Computed values

ωB97M-V//r2SCAN+rVV10 predicts that HfCl4 adsorbed at the fluorinated (0001) face of α-Al2O3, 15.3 bridging F per square nanometre (molecular adsorbate, areal density 0.73 nm⁻²) (remark: not checked against measurements) has an adsorption energy (negative if bound) of -0.39 eV.

rev-vdW-DF2//r2SCAN+rVV10 gives α-cristobalite SiO2(101) (4.9 single silanols per nm²) with adsorbed SF4 (molecular adsorbate, areal density 0.61 nm⁻²) (remark: the same calculation in r2SCAN+rVV10 missed its lab check) an adsorption energy (negative if bound) of -0.47 eV.

rev-vdW-DF2 gives N(CH3)3/NiAl(110) with mixed Al/Ni termination (remark: this method missed its lab check) an adsorption energy E_ads (negative = bound) of -1.01 eV and a formation energy relative to CH4(g), NH3(g) and H2(g) of 1.61 eV.

optB88-vdW//rev-vdW-DF2 gives MoO2I2 on Mo(321) (remark: the same calculation in rev-vdW-DF2 missed its lab check) an adsorption energy E_ads (negative = bound) of -6.90 eV and a formation energy (reference phases: Mo(s), HI(g), H2O(g), H2(g)) of -7.81 eV.